crystal, symmetry, case, theory, DOS within ~0.2 eV of E_F [states/eV per atom], mean Fermi speed [10⁵ m/s]
B2 RuAl, Pm-3m, biaxially strained by +2.4% in the (001) plane, WC, 0.786, 5.554